First-principles data

Compound	System	Theory	Vibrational frequency of B in the fixed host (lower of two modes across the path) [cm⁻¹]	Vibrational frequency of B in the fixed host (higher of two modes across the path) [cm⁻¹]
transition-state structure for B diffusing into the Ru(10-11) slab	1.5 × 10¹⁴ B atoms/cm², between the preferred subsurface site in the top 2.15 Å and the preferred site 2.15–4.3 Å deep	rev-vdW-DF2	778	806